First-principles data

| Compound | Space group | Method | Result |
|---|---|---|---|
| Zr$_{2}$MoB$_{2}$ | P4/mbm | DFT (r2SCAN) | maximum ρλ over the transport axes 16.0 ×10⁻¹⁶ Ω m² |
| MoNi$_{2}$Pt$_{2}$ | C2/m | DFT (r2SCAN) | maximum ρλ over the transport axes 15.9 ×10⁻¹⁶ Ω m² |
| Y$_{5}$Ru$_{2}$Te$_{2}$ | Cmce | r2SCAN+rVV10 | maximum ρλ over the transport axes 195 ×10⁻¹⁶ Ω m² |
| Zr$_{2}$Nb$_{4}$In$_{3}$C$_{3}$ | C2/c | DFT (r2SCAN) | maximum ρλ over the transport axes 48.5 ×10⁻¹⁶ Ω m² |
| Mg$_{8}$AgZn$_{2}$ | C2/m | DFT (r2SCAN) | maximum ρλ over the transport axes 14.7 ×10⁻¹⁶ Ω m² |
| umangite (Cu$_{3}$Se$_{2}$) | - | DFT (r2SCAN) | maximum ρλ over the transport axes 26.3 ×10⁻¹⁶ Ω m²; current spin polarization -7 % |
| MoRhIr$_{6}$ | P-6m2 | DFT (r2SCAN) | maximum ρλ over the transport axes 8.15 ×10⁻¹⁶ Ω m² |
| Y$_{2}$CuAl | Amm2 | DFT (r2SCAN) | maximum ρλ over the transport axes 27.6 ×10⁻¹⁶ Ω m²; current spin polarization 7 % |